InGaAsSb [Pmm2, No. 25], +2% axial strain in the [010] direction by PET-OMat-S (machine-learned potential) => cell volume per atom 30 Å^3/atom
Al₂SeS, 2D form by GGA-PBE => calculated min. direct gap 2.679 eV
In4AlP2Sb3 [Imm2], -1% biaxial strain in the (001) plane by r²SCAN => unit cell dimension a 4.336 angstrom, unit-cell parameter b 4.365 angstrom, c-axis lattice parameter 31.32 angstrom, volumetric mass density 5.118 g/cm³, mean nearest-neighbour distance 2.652 angstrom, shortest Al–neighbor distance in the first coordination shell 2.474 angstrom
InYN₂ [C2/m, No. 12], -1% axial strain in the [100] direction by MACE-MPA-0 (machine-learned potential) => cell volume per atom 14 Å^3/atom